Calculated properties

rhombohedral ScInO$_{3}$ (R3c) by MACE-MPA-0 (machine-learned potential) → modulus of rigidity (Hill average) 71.39 GPa, Young's modulus E in the Hill approximation 186.7 GPa, elastic constant C$_{11}$ 274.4 GPa, elastic constant C$_{12}$ 134.2 GPa, elastic constant C$_{13}$ 103.9 GPa, elastic constant C$_{33}$ 234.3 GPa
GaAl3InSb5 (Cm) by PET-OMAD-S (machine-learned potential) → modulus of rigidity (Hill average) 25.83 GPa, Young's modulus E in the Hill approximation 65.85 GPa, largest normal-mode wavenumber at the simulation cell's Brillouin-zone center 317.9 1/cm, mixing enthalpy with respect to Imm2 GaAl$_{4}$Sb$_{5}$ and Imm2 GaIn$_{4}$Sb$_{5}$ 3.104 meV/atom, ν (Hill average) 0.275, empirically estimated Vickers hardness 3.900 GPa
tetragonal Ta$_{4}$Zn$_{5}$ (I4/mmm) by PET-MAD-S 1.6 (machine-learned potential) → modulus of rigidity (Hill average) 63.37 GPa, Young's modulus E in the Hill approximation 165.1 GPa, elastic constant C$_{11}$ 200.0 GPa, elastic constant C$_{12}$ 89.06 GPa, elastic constant C$_{13}$ 116.7 GPa, elastic constant C$_{33}$ 214.4 GPa
triclinic HgZnSnSe$_{3}$S (P1) by PET-OMAD-S (machine-learned potential) → modulus of rigidity (Hill average) 17.19 GPa, Young's modulus E in the Hill approximation 43.17 GPa, largest normal-mode wavenumber at the simulation cell's Brillouin-zone center 317.4 1/cm, mixing enthalpy with respect to I-4 HgZnSnS$_{4}$ and I-4 HgZnSnSe$_{4}$ 1.252 meV/atom, ν (Hill average) 0.256, aggregate compressional wave velocity V$_{P}$ 2.965 km/s
InGaAl2SiO8 (Cm) by SevenNet-0 (machine-learned potential) → modulus of rigidity (Hill average) 69.39 GPa, Young's modulus E in the Hill approximation 181.1 GPa, largest normal-mode wavenumber at the simulation cell's Brillouin-zone center 825.3 1/cm, mixing enthalpy with respect to C2/m Ga$_{2}$Al$_{2}$SiO$_{8}$ and C2/m In$_{2}$Al$_{2}$SiO$_{8}$ 14.87 meV/atom, ν (Hill average) 0.305, aggregate compressional wave velocity V$_{P}$ 7.263 km/s
Rb3PtO2 (P42/mnm) by PBE (remark: doubtful) → modulus of rigidity (Hill average) 9.52 GPa, Young's modulus E in the Hill approximation 25.56 GPa, elastic constant C$_{11}$ 51.93 GPa, elastic constant C$_{12}$ 35.14 GPa, elastic constant C$_{13}$ 15.13 GPa, elastic constant C$_{33}$ 29.66 GPa
rhombohedral CdGeCl$_{6}$ (R3) by SevenNet-l3i5+D3(BJ) (machine-learned potential) → modulus of rigidity (Hill average) 6.81 GPa, Young's modulus E in the Hill approximation 17.55 GPa, elastic constant C$_{11}$ 36.35 GPa, elastic constant C$_{12}$ 19.01 GPa, elastic constant C$_{13}$ 3.57 GPa, elastic constant C$_{33}$ 16.50 GPa
rhombohedral Al$_{4}$As$_{3}$Sb (R3m) by PET-MAD-S 1.6+D3(BJ) (machine-learned potential) → modulus of rigidity (Hill average) 35.97 GPa, Young's modulus E in the Hill approximation 91.09 GPa, elastic constant C$_{11}$ 118.0 GPa, elastic constant C$_{12}$ 41.08 GPa, elastic constant C$_{13}$ 33.36 GPa, elastic constant C$_{33}$ 132.8 GPa
InGaS2 (R3m) by PET-OMat-S+D3(BJ) (machine-learned potential) → modulus of rigidity (Hill average) 18.73 GPa, Young's modulus E in the Hill approximation 46.85 GPa, elastic constant C$_{11}$ 87.93 GPa, elastic constant C$_{12}$ 23.82 GPa, elastic constant C$_{13}$ 10.58 GPa, elastic constant C$_{33}$ 40.61 GPa
monoclinic Ga$_{4}$Se$_{3}$S (Cm) by rVV10 → modulus of rigidity (Hill average) 18.31 GPa, Young's modulus E in the Hill approximation 46.08 GPa, ν (Hill average) 0.258
hexagonal HgZnSe$_{2}$ (P6$_{3}$mc) by PET-MAD-S 1.6 (machine-learned potential) → modulus of rigidity (Hill average) 19.40 GPa, Young's modulus E in the Hill approximation 51.76 GPa, elastic constant C$_{11}$ 74.95 GPa, elastic constant C$_{12}$ 39.69 GPa, elastic constant C$_{13}$ 35.99 GPa, elastic constant C$_{33}$ 98.04 GPa
orthorhombic Zn$_{3}$Ag$_{5}$ (Amm2) by PET-OMAD-S (machine-learned potential) → modulus of rigidity (Hill average) 28.90 GPa, Young's modulus E in the Hill approximation 79.68 GPa, largest normal-mode wavenumber at the simulation cell's Brillouin-zone center 197.9 1/cm, ν (Hill average) 0.379, aggregate compressional wave velocity V$_{P}$ 3.884 km/s, polycrystalline transverse sound velocity 1.716 km/s
B2 CoAl (Pm-3m) by PBE → modulus of rigidity (Hill average) 114.6 GPa, Young's modulus E in the Hill approximation 283.5 GPa, elastic constant C$_{11}$ 291.8 GPa, elastic constant C$_{12}$ 123.6 GPa, elastic constant C$_{44}$ 140.9 GPa [measured: Young's modulus 294 GPa (B2)]
HfTiCl8 (P2) by PET-MAD-S 1.6+D3(BJ) (machine-learned potential) → modulus of rigidity (Hill average) 8.17 GPa, Young's modulus E in the Hill approximation 20.34 GPa
orthorhombic MnCoB$_{4}$ (Pmm2) by MACE-MPA-0 (machine-learned potential) (remark: doubtful: it relaxed to a cell whose proportions differ from the given one's by over 8%) → modulus of rigidity (Hill average) 151.1 GPa, Young's modulus E in the Hill approximation 370.7 GPa, ν (Hill average) 0.227, aggregate compressional wave velocity V$_{P}$ 8.626 km/s, polycrystalline transverse sound velocity 5.128 km/s, θ$_{D}$ from elastic constants 861.0 K
TaWMo2 (Cmm2) by EAM (force field) → modulus of rigidity (Hill average) 113.7 GPa, Young's modulus E in the Hill approximation 297.4 GPa